Compound  Symmetry  Case  Functional  Remark  Smallest-magnitude principal value of the ⁶⁹Ga hyperfine tensor [MHz]  ⁶⁹Ga principal hyperfine coupling constant (second largest in magnitude) [MHz]  ⁶⁹Ga principal hyperfine coupling constant (largest in magnitude) [MHz]
InGaZnO4  P2/m  Al on Zn's site next to interstitial O, Ga and Zn ordered in rows, charge 0, spin 1/2, about C1 symmetry, nucleus: Ga with 5 O at 1.82 to 2.18 Å, 1.82 Å from the atom with the most spin  HSE06 hybrid DFT  this charge is never the stable one; the isotropic part lacks core polarization  -64.9  -67.8  -69.4
beta-Ga2O3  C2/m  Ge on Ga's site next to a vacancy of Ga, charge -1, spin 1/2, on the Ga site with 4 O at a mean 1.84 Å and the Ga site with 4 O at a mean 1.84 Å, about Cs symmetry, nucleus: Ga with 4 O at 1.84 Å, 4.23 Å from the atom with the most spin  HSE06 hybrid DFT  this charge is never the stable one; the isotropic part lacks core polarization  2.66  2.77  12.4
wurtzite gallium mononitride  -  (Mg_{Ga}–V_{Ga}) defect complex, charge -1, spin 3/2, about C1 symmetry, nucleus: Ga with 4 N at 1.89 to 1.96 Å, 1.89 Å from the atom with the most spin  HSE06 hybrid DFT  the isotropic part lacks core polarization  -35.2  -36.9  -38.0
zinc blende gallium monoarsenide  F-43m, #216  (N_{As}–V_{Ga}) defect complex, charge -2, spin 1/2, about C1 symmetry, nucleus: Ga with 4 As at 2.46 to 2.50 Å, 2.47 Å from the atom with the most spin  HSE06 hybrid DFT  the isotropic part lacks core polarization  11.5  14.7  46.0